First-principles data

When NaLiTaNbO6 (space group R3) is calculated with DFT (PBEsol), the calculated min. direct gap is 3.175 eV.

When K5NaSe3 (space group P-62m, no. 189) is calculated with vdW-DF-cx, the mean atomic volume is 34.9 Å³/atom.

We ran MACE-MPA-0 (machine-learned potential) on BaCuZrO4 (space group I4mm) and found that its ΔHf is -2.37 eV atom⁻¹.

When B20 RuGe (pressure: 6 GPa) is calculated with DFT (r2SCAN), the mean atomic volume is 13.9 Å³/atom.